Computed values

Compound	Space group	System	Method	Remark	Result
Sr2MnGaO5	Ima2	neutral Ga interstitial, 36-atom cell, from the pure elements	HSE06	doubtful: it includes the strain energy of another functional's geometry	ΔEf 2.40 eV
In2Ir	I4/mcm, #140	-	MACE-MPA-0 (machine-learned potential)	-	average volume per atom 20.7 Å³ per atom
ZnSiO3	Ibam, #72	substitutional bismuth impurity at the silicon site, sublattice concentration 1/8	HSE06	-	ΔE_sub 7.92 eV
AlZnCa6	I4/mmm, #139	-	HSE06	doubtful: it includes the strain energy of another functional's geometry	enthalpy of formation -0.10 eV/atom
InAu4Cu4	Cm, #8	-	r2SCAN	-	calculated energy band gap 0.00 eV
HfSi2	C2/c, #15	substitutional palladium impurity at the silicon site (next to 4 Hf and 4 Si), sublattice concentration 1/20	PBEsol	-	ΔE_sub -0.43 eV
MgLiCuSiSTe3	P1	-	r2SCAN	-	average volume per atom 26.2 Å³ per atom
ordered InP0.75Sb0.25	Amm2, #38	-	r2SCAN	-	a-axis lattice constant 4.290 angstrom; lattice parameter b 17.14 angstrom; unit cell dimension c 12.12 angstrom
Sn5Ag	Cmmm, #65	-	GAM	doubtful	density of electronic states g(E) within roughly 0.2 eV on either side of the Fermi level 0.496 states/eV per atom
NaHClBr(010) surface	Cm, #8	4.4 Å thick film	r2SCAN	-	specific surface energy 0.13 J m⁻²
Hg2Cs2Br2ICl3	Pm, #6	-	r2SCAN	doubtful	hole effective mass mh* harmonically averaged over directions 1.711 mₑ
Cu2CoTi2	I4/mmm, #139	-	PBEsol	-	average volume per atom 12.8 Å³ per atom
MoNb2Ti3Si2	C2, #5	-	PBEsol	-	calculated energy band gap 0.00 eV
Mo5NbTi2	I4/mmm, #139	-	AM05	-	density of electronic states g(E) within roughly 0.4 eV on either side of the Fermi level 1.015 states/eV per atom
VSrSi2O7	P2_1/m, #11	substitutional niobium impurity at the vanadium site, sublattice concentration 1/4	MS0	doubtful: the run may have ended in a false, metastable or unconverged electronic or spin state	total spin magnetic moment of the cell 4 μB
ZnSnSbBi(11-20) surface	R3m, #160	9.1 Å thick film	r2SCAN+SOC	doubtful: it includes the strain energy of another functional's geometry	specific surface energy 0.43 J m⁻²